Calculated properties

- HF-mediated Si–N bond cleavage in the Si(NH$_{2}$)$_{2}$(OH)-NHSiH$_{3}$ cluster model of SiN_x in water, 2 further explicit waters, etchant at 1 mol/L, associative path: ωB97M-V/SMD//B3LYP-D4 (remark: this method missed its lab check) Gibbs energy of the fourth intermediate relative to the separated reactants (adduct, 25 °C) -63.4 kJ/mol, Gibbs energy of the fifth intermediate relative to the separated reactants (adduct, 25 °C) -13.8 kJ/mol, Gibbs energy of the sixth transition state relative to the separated reactants (H transfer, 25 °C) -13.7 kJ/mol, Gibbs energy of the sixth intermediate relative to the separated reactants (adduct, 25 °C) -26.2 kJ/mol, Gibbs energy of the seventh transition state relative to the separated reactants (Si-N breaks, 25 °C) -18.6 kJ/mol, Gibbs energy of the product complex relative to the separated reactants (25 °C) -74.9 kJ/mol
- cleavage of the Si-N bond in Si(NH$_{2}$)$_{2}$(OH)-NHSiH$_{3}$ (Si3N4 cluster model) by aqueous HF in the presence of acetic acid, 3 further explicit waters, etchant at 1 mol/L, its parts already together, associative path: LC-ωPBE-D3(BJ)/SMD//B3LYP-D4 (remark: this method missed its lab check) Gibbs energy of the fourth intermediate relative to the separated reactants (adduct, 25 °C) -74.9 kJ/mol, Gibbs energy of the fifth transition state relative to the separated reactants (2 H transfers, 25 °C) -55.1 kJ/mol, Gibbs energy of the fifth intermediate relative to the separated reactants (adduct, 25 °C) -92.9 kJ/mol, Gibbs energy of the sixth transition state relative to the separated reactants (Si-N breaks, 25 °C) -71.7 kJ/mol, Gibbs energy of the product complex relative to the separated reactants (25 °C) -109.6 kJ/mol
- oxidation of the Ge–Si bond in the SiGe cluster model Ge(OH)F$_{2}$-SiH$_{3}$ by H$_{2}$O$_{2}$ in aqueous solution, 3 further explicit waters, etchant at 1 mol/L, multistep oxidation: r²SCAN-D4/SMD//B3LYP-D4 (remark: this method missed its lab check) Gibbs energy of the fourth intermediate relative to the separated reactants (with the bond broken and nothing in its place, 25 °C) -43.0 kJ/mol, Gibbs energy of the fifth transition state relative to the separated reactants (Ge-O forms, O-O breaks and 3 H transfers, 25 °C) -14.5 kJ/mol, Gibbs energy of the product complex relative to the separated reactants (25 °C) -434.2 kJ/mol
- scission by HF(aq) with H$_{3}$PO$_{4}$(aq) of the Si–N bond in the Si(NHSiH$_{3}$)$_{2}$F-NHSiH$_{3}$ cluster model of SiN_x, 3 further explicit waters, etchant at 1 mol/L, its parts already together, associative path: LC-ωPBE-D3(BJ)/SMD//B3LYP-D4 (remark: this method missed its lab check) Gibbs energy of the fourth intermediate relative to the separated reactants (adduct, 25 °C) -6.5 kJ/mol, Gibbs energy of the fifth intermediate relative to the separated reactants (adduct, 25 °C) -53.9 kJ/mol